Within PBE0@PBE, ordered In$_{0.5}$Al$_{1.5}$O$_3$ (space group R3, rhombohedral) (+1.5% biaxial strain parallel to (10$\bar{1}$0), zero out-of-plane strain) is found to have a calculated minimum direct band gap of 5.745 eV. In2Ge2O7 (space group Fd-3m) (at 3 GPa) was studied in revPBE+D3(BJ), where its calculated minimum direct band gap equals 1.399 eV. When In2Ge2O7 (C2/m) at ambient pressure is measured, the band gap is 4.43 eV. Within B3LYP, LaN$_3$O$_6$ (space group R3m, rhombohedral) is found to have a calculated minimum direct band gap of 4.596 eV. ordered Hf$_{0.5}$Ti$_{0.5}$O$_2$ (space group P$\bar{4}$m2, tetragonal) was studied in GW (G0W0 from PBE), where its calculated minimum direct band gap equals 3.962 eV. Within PBE+D3(BJ), ordered CaCl$_{1.5}$Br$_{0.5}$ (space group P3m1, trigonal) is found to have a calculated minimum direct band gap of 5.279 eV. Within GW (G0W0 from PBE), InGaAl2N4 (space group I-4) (at 7.5 GPa) is found to have a calculated minimum direct band gap of 3.573 eV. 4H-ZnS (space group P63mc) was studied in HSE06, where its calculated minimum direct band gap equals 3.519 eV. In experiments on it, the band gap is 3.85 eV (4H). Within GGA-PBEsol, SnHfN$_2$ (space group Ima2, orthorhombic) is found to have a calculated minimum direct band gap of 1.595 eV.